First-principles data

With HSE06 on r²SCAN geometries, we obtain for an O atom (neighbours Zn at 1.83 Å (which has 4 O), Ga at 1.83 Å (4 O), Zn at 1.92 Å (4 O); 2.37 Å from the defect) at an O vacancy with one H 2.6 Å away (charge -1; as H on metal; the missing O was bonded to 1 Ga and 3 Zn; the metals nearest to the vacant site are Ga at 1.5 Å, Zn at 1.7 Å, Zn at 1.8 Å, Zn at 3.0 Å and Ga at 3.3 Å) in amorphous In-Ga-Zn-O (In:Ga:Zn = 1:3:2) (remark: such values missed their lab check; a learned potential made the glass; metals trap two of the electrons, and in HSE06 such forms are almost never as stable as charge +1) a quadrupole coupling C_Q of ¹⁷O of 5.82 MHz and a field-gradient asymmetry η of 0.53.

With HSE06 on r²SCAN geometries, we obtain for an O atom (bonded to 3 Ga; 2.83 Å from the defect) at an O vacancy holding two H (charge +2; as one H on metal and a hydroxyl; the missing O was bonded to 1 In, 1 Ga and 1 Zn; nearest metals Ga at 2.0 Å, In at 2.2 Å, Zn at 2.2 Å, Ga at 3.2 Å and Ga at 3.8 Å) in amorphous In-Ga-Zn-O (In:Ga:Zn = 1:4:1) (remark: such values missed their lab check; a learned potential made the glass) a quadrupole coupling C_Q of ¹⁷O of 5.63 MHz.

With HSE06 on r²SCAN geometries, we obtain for an O atom (bonded to 3 Ga; 2.96 Å from the defect) at an O vacancy (charge 0; the missing O was bonded to 4 Ga; nearest metals Ga at 1.2 Å, Ga at 1.7 Å, Ga at 2.2 Å, Ga at 2.5 Å and Ga at 3.5 Å) in non-crystalline Ga₂O₃ (remark: such values missed their lab check; a learned potential made the glass) a quadrupole coupling C_Q of ¹⁷O of 4.66 MHz.

Calculations on an O atom (bonded to 2 In and 2 Zn; 3.10 Å from the defect) at an O vacancy holding one H (charge +1; as H on metal; the missing O was bonded to 2 In and 2 Zn; nearest metals Zn at 2.0 Å, In at 2.1 Å, In at 2.1 Å, Ga at 3.7 Å and Ga at 3.7 Å) in amorphous In-Ga-Zn oxide (In:Ga:Zn = 5:1:6) with DFT (r2SCAN) (remark: such values missed their lab check; a learned potential made the glass; includes a lasting rearrangement of the glass) yield a quadrupole coupling C_Q of ¹⁷O of 2.14 MHz and a field-gradient asymmetry η of 0.21.

Calculations on an O atom (bonded to 1 Ga and 2 Zn at 1.82 to 1.97 Å) in amorphous gallium-zinc oxide (1:2 Ga:Zn) (defect-free, quenched sample 6) with LAK on r²SCAN geometries (remark: such values missed their lab check; a learned potential made the glass) yield a quadrupole coupling C_Q of ¹⁷O of 3.53 MHz.

Calculations on an O atom (bonded to 1 In, 1 Ga and 1 Zn; 3.63 Å from the defect) at an O vacancy with one H 3.9 Å away (charge -1; as H on metal; the missing O was bonded to 1 In and 2 Ga; the metals nearest to the vacant site are In at 1.4 Å, Ga at 1.7 Å, Zn at 2.2 Å, Ga at 2.8 Å and Zn at 3.6 Å) in amorphous In-Ga-Zn-O (In:Ga:Zn = 1:2:1) with DFT (r2SCAN) (remark: such values missed their lab check; a learned potential made the glass; metals trap two of the electrons, and in HSE06 such forms are almost never as stable as charge +1) yield a quadrupole coupling C_Q of ¹⁷O of 5.14 MHz and a field-gradient asymmetry η of 0.24.

With DFT (r2SCAN), we obtain for an O atom (bonded to 2 In and 1 Ga; 3.98 Å from the defect) at interstitial H (charge +1; as a hydroxyl; nearest metals Zn at 2.4 Å, In at 2.5 Å, Zn at 2.5 Å, Ga at 2.6 Å and Zn at 2.7 Å) in amorphous In-Ga-Zn-O (In:Ga:Zn = 3:2:1) (remark: such values missed their lab check; a learned potential made the glass) a quadrupole coupling C_Q of ¹⁷O of 5.66 MHz and a field-gradient asymmetry η of 0.06.

Calculations on an O atom (bonded to 2 In and 2 Zn; 3.98 Å from the defect) at an O vacancy with one H 3.1 Å away (charge -1; as H on metal; the missing O was bonded to 1 In, 2 Ga and 1 Zn; the metals nearest to the vacant site are Zn at 1.6 Å, In at 2.0 Å, Ga at 2.3 Å, In at 3.2 Å and Ga at 3.4 Å) in low-density amorphous structure of InGaZnO₄ at 5.24 grams per cubic centimetre with LAK on r²SCAN geometries (remark: such values missed their lab check; a learned potential made the glass; it may ionize in a larger cell; metals trap two of the electrons, and in HSE06 such forms are almost never as stable as charge +1) yield a quadrupole coupling C_Q of ¹⁷O of 3.05 MHz.

With DFT (r2SCAN), we obtain for an O atom (neighbours Ga at 1.81 Å (which has 3 O), Ga at 1.84 Å (4 O), Zn at 1.98 Å (4 O); 2.88 Å from the defect) at an O vacancy holding one H (charge -1; as H on metal; the missing O was bonded to 2 In and 1 Ga; nearest metals In at 1.8 Å, In at 1.8 Å, Ga at 2.1 Å, In at 3.1 Å and Ga at 3.2 Å) in amorphous In-Ga-Zn oxide (In:Ga:Zn = 4:2:3) (remark: such values missed their lab check; a learned potential made the glass; it may ionize in a larger cell; metals trap two of the electrons, and in HSE06 such forms are almost never as stable as charge +1) a quadrupole coupling C_Q of ¹⁷O of 4.91 MHz and a field-gradient asymmetry η of 0.72.

With DFT (r2SCAN), we obtain for an O atom (of a hydroxyl; neighbours Zn at 1.96 Å (which has 4 O), Zn at 2.00 Å (4 O), Zn at 2.21 Å (4 O); H at 0.979 Å; 0.98 Å from the defect) at interstitial H (charge +1; as a hydroxyl; nearest metals Zn at 2.4 Å, Zn at 2.4 Å, Zn at 2.6 Å, Ga at 2.8 Å and Zn at 2.8 Å) in amorphous In-Ga-Zn-O (In:Ga:Zn = 1:3:6) (remark: such values missed their lab check; a learned potential made the glass; includes a lasting rearrangement of the glass) a quadrupole coupling C_Q of ¹⁷O of -5.21 MHz and a field-gradient asymmetry η of 0.49.

Calculations on an O atom (bonded to 3 Ga at 1.78 to 1.92 Å) in amorphous Ga-Zn oxide (Ga:Zn = 5:1) (defect-free, quenched sample 5) with LAK on r²SCAN geometries (remark: such values missed their lab check; a learned potential made the glass) yield a quadrupole coupling C_Q of ¹⁷O of 4.18 MHz.

With DFT (r2SCAN), we obtain for an O atom (bonded to 1 In and 3 Zn; 3.22 Å from the defect) at an O vacancy (charge 0; the missing O was bonded to 2 In, 1 Ga and 1 Zn; nearest metals In at 1.7 Å, Zn at 1.9 Å, Ga at 2.1 Å, In at 2.7 Å and Zn at 3.7 Å) in amorphous In-Ga-Zn-O (In:Ga:Zn = 2:1:3) (remark: such values missed their lab check; a learned potential made the glass) a quadrupole coupling C_Q of ¹⁷O of 2.31 MHz and a field-gradient asymmetry η of 0.63.

Calculations on an O atom (bonded to 4 In; 3.96 Å from the defect) at an O vacancy holding two H (charge 0; as two H on metals; the missing O was bonded to 4 In; nearest metals In at 2.1 Å, In at 2.2 Å, In at 2.4 Å, In at 2.9 Å and In at 3.9 Å) in non-crystalline In₂O₃ with DFT (r2SCAN) (remark: such values missed their lab check; a learned potential made the glass) yield a quadrupole coupling C_Q of ¹⁷O of 2.19 MHz and a field-gradient asymmetry η of 0.70.

With DFT (r2SCAN), we obtain for an O atom (bonded to 2 Ga and 1 Zn; 3.18 Å from the defect) at an O vacancy holding one H (charge -1; as H on metal; the missing O was bonded to 2 Ga and 1 Zn; nearest metals Zn at 1.7 Å, Ga at 1.7 Å, Ga at 2.1 Å, Zn at 3.4 Å and Ga at 3.5 Å) in amorphous gallium-zinc oxide (1:1 Ga:Zn) (remark: such values missed their lab check; a learned potential made the glass; metals trap two of the electrons) a quadrupole coupling C_Q of ¹⁷O of 3.23 MHz and a field-gradient asymmetry η of 0.61.

With HSE06 on r²SCAN geometries, we obtain for an O atom (bonded to 2 In and 1 Ga; 2.24 Å from the defect) at an O vacancy (charge +2; the missing O was bonded to 3 In; nearest metals In at 1.8 Å, In at 2.4 Å, In at 2.5 Å, In at 3.2 Å and In at 3.3 Å) in amorphous In-Ga-Zn-O (In:Ga:Zn = 10:1:1) (remark: such values missed their lab check; a learned potential made the glass) a quadrupole coupling C_Q of ¹⁷O of 5.83 MHz.

Calculations on an O atom (neighbours Ga at 1.88 Å (which has 4 O), In at 2.13 Å (5 O), In at 2.17 Å (6 O); 2.78 Å from the defect) at an O vacancy (charge +2; the missing O was bonded to 2 In, 1 Ga and 1 Zn; nearest metals In at 2.0 Å, Zn at 2.0 Å, In at 2.4 Å, Ga at 2.6 Å and Ga at 3.6 Å) in amorphous In-Ga-Zn oxide (In:Ga:Zn = 2:3:1) with DFT (r2SCAN) (remark: such values missed their lab check; a learned potential made the glass) yield a quadrupole coupling C_Q of ¹⁷O of 4.45 MHz and a field-gradient asymmetry η of 0.07.

Calculations on an O atom (bonded to 2 In and 2 Zn; 2.83 Å from the defect) at an O vacancy (charge 0; the missing O was bonded to 2 In and 2 Zn; nearest metals In at 1.5 Å, In at 2.0 Å, Zn at 2.5 Å, Zn at 2.9 Å and Zn at 3.0 Å) in amorphous indium-zinc oxide (1:3 In:Zn) with HSE06 on r²SCAN geometries (remark: such values missed their lab check; a learned potential made the glass; includes a lasting rearrangement of the glass) yield a quadrupole coupling C_Q of ¹⁷O of -3.44 MHz.

With HSE06 on r²SCAN geometries, we obtain for an O atom (bonded to 2 Ga and 2 Zn; 3.68 Å from the defect) at an O vacancy holding one H (charge +1; as H on metal; the missing O was bonded to 2 Ga and 1 Zn; nearest metals Zn at 1.9 Å, Ga at 2.0 Å, Ga at 2.5 Å, Ga at 3.1 Å and Ga at 3.2 Å) in amorphous Ga-Zn oxide (Ga:Zn = 2:1) (remark: such values missed their lab check; a learned potential made the glass) a quadrupole coupling C_Q of ¹⁷O of 1.77 MHz.

Calculations on an O atom (of a hydroxyl; neighbours Zn at 1.93 Å (which has 4 O), Zn at 1.96 Å (4 O); H at 0.985 Å; 0.99 Å from the defect) at interstitial H (charge -1; as a hydroxyl; nearest metals Zn at 2.4 Å, In at 2.5 Å, Zn at 2.6 Å, Zn at 3.0 Å and In at 3.0 Å) in amorphous In-Ga-Zn-O (In:Ga:Zn = 2:1:2) with LAK on r²SCAN geometries (remark: such values missed their lab check; a learned potential made the glass; it may ionize in a larger cell; metals trap two of the electrons, and in HSE06 such forms are almost never as stable as charge +1; includes a lasting rearrangement of the glass; the sign means little, as η is near 1) yield a quadrupole coupling C_Q of ¹⁷O of -6.06 MHz and a field-gradient asymmetry η of 0.90.

With LAK on r²SCAN geometries, we obtain for an O atom (bonded to 3 In and 1 Ga at 1.89 to 2.37 Å) in amorphous In-Ga oxide (In:Ga = 3:1) (defect-free, quenched sample 7) (remark: such values missed their lab check; a learned potential made the glass) a quadrupole coupling C_Q of ¹⁷O of 3.85 MHz.

With LAK on r²SCAN geometries, we obtain for an O atom (bonded to 3 In and 1 Ga at 2.01 to 2.37 Å) in amorphous indium-gallium oxide (2:1 In:Ga) (defect-free, quenched sample 4) (remark: such values missed their lab check; a learned potential made the glass) a quadrupole coupling C_Q of ¹⁷O of 1.89 MHz.

Calculations on an O atom (bonded to 2 In and 1 Ga; 2.59 Å from the defect) at two interstitial H from a split H2 (charge 0; as one H on metal and a hydroxyl; the metals nearest to either H are In at 1.7 Å, Zn at 2.5 Å, Ga at 2.6 Å, In at 2.6 Å and Ga at 3.0 Å) in amorphous In-Ga-Zn-O (In:Ga:Zn = 2:1:1) with HSE06 on r²SCAN geometries (remark: such values missed their lab check; a learned potential made the glass; the structure isn't a minimum in HSE06) yield a quadrupole coupling C_Q of ¹⁷O of 4.53 MHz.

With LAK on r²SCAN geometries, we obtain for an O atom (bonded to 3 In; 2.65 Å from the defect) at an O vacancy with one H 2.3 Å away (charge -1; as H on metal; the missing O was bonded to 1 In and 2 Zn; the metals nearest to the vacant site are Zn at 1.5 Å, Zn at 1.6 Å, In at 1.8 Å, In at 3.0 Å and In at 3.7 Å) in amorphous indium-zinc oxide (5:1 In:Zn) (remark: such values missed their lab check; a learned potential made the glass; it may ionize in a larger cell; metals trap two of the electrons, and in HSE06 such forms are almost never as stable as charge +1) a quadrupole coupling C_Q of ¹⁷O of 2.89 MHz.

Calculations on an O atom (bonded to 3 In, 1 Ga and 1 Zn at 2.09 to 2.29 Å) in amorphous In-Ga-Zn-O (In:Ga:Zn = 3:1:1) (defect-free, quenched sample 7) with r²SCAN with semicore states (remark: such values missed their lab check; a learned potential made the glass) yield a quadrupole coupling C_Q of ¹⁷O of 1.40 MHz.

With HSE06 on r²SCAN geometries, we obtain for an O atom (bonded to 3 In and 1 Zn; to 4 In without the defect; 2.74 Å from the defect) at an O vacancy holding one H (charge -1; as H on metal; the missing O was bonded to 2 In and 1 Zn; nearest metals In at 1.4 Å, In at 2.0 Å, Zn at 3.1 Å, Zn at 3.2 Å and In at 3.7 Å) in amorphous indium-zinc oxide (2:1 In:Zn) (remark: such values missed their lab check; a learned potential made the glass; metals trap two of the electrons, and in HSE06 such forms are almost never as stable as charge +1; includes a lasting rearrangement of the glass; the sign means little, as η is near 1) a quadrupole coupling C_Q of ¹⁷O of -1.74 MHz.

With LAK on r²SCAN geometries, we obtain for an O atom (bonded to 4 Zn; 3.39 Å from the defect) at an O vacancy (charge +2; the missing O was bonded to 1 Ga and 3 Zn; nearest metals Zn at 1.8 Å, Zn at 2.1 Å, Zn at 2.3 Å, Ga at 2.5 Å and Zn at 3.2 Å) in amorphous gallium-zinc oxide (1:5 Ga:Zn) (remark: such values missed their lab check; a learned potential made the glass) a quadrupole coupling C_Q of ¹⁷O of 1.51 MHz.

Calculations on an O atom (bonded to 2 In and 1 Zn; 3.41 Å from the defect) at an O vacancy holding two H (charge +2; as one H on metal and a hydroxyl; the missing O was bonded to 2 In and 2 Zn; nearest metals Zn at 1.9 Å, In at 2.2 Å, In at 2.5 Å, Zn at 2.6 Å and Ga at 3.3 Å) in amorphous In-Ga-Zn oxide (In:Ga:Zn = 1:1:2) with LAK on r²SCAN geometries (remark: such values missed their lab check; a learned potential made the glass) yield a quadrupole coupling C_Q of ¹⁷O of 3.81 MHz.

With HSE06 on r²SCAN geometries, we obtain for an O atom (bonded to 1 In and 2 Zn; 2.73 Å from the defect) at interstitial H (charge -1; as a hydroxyl; nearest metals Zn at 2.5 Å, Zn at 2.5 Å, Zn at 2.5 Å, Zn at 2.8 Å and Ga at 3.2 Å) in amorphous In-Ga-Zn-O (In:Ga:Zn = 1:1:4) (remark: such values missed their lab check; a learned potential made the glass; it may ionize in a larger cell; metals trap two of the electrons, and in HSE06 such forms are almost never as stable as charge +1) a quadrupole coupling C_Q of ¹⁷O of 4.16 MHz.

With r²SCAN with semicore states, we obtain for an O atom (bonded to 1 In and 2 Ga at 1.84 to 2.15 Å) in amorphous In-Ga oxide (In:Ga = 1:5) (defect-free, quenched sample 8) (remark: such values missed their lab check; a learned potential made the glass; the sign means little, as η is near 1) a quadrupole coupling C_Q of ¹⁷O of -4.81 MHz.

With LAK on r²SCAN geometries, we obtain for an O atom (bonded to 3 In and 1 Ga at 1.89 to 2.40 Å) in amorphous In-Ga-Zn oxide (In:Ga:Zn = 4:1:1) (defect-free, quenched sample 6) (remark: such values missed their lab check; a learned potential made the glass) a quadrupole coupling C_Q of ¹⁷O of -5.28 MHz.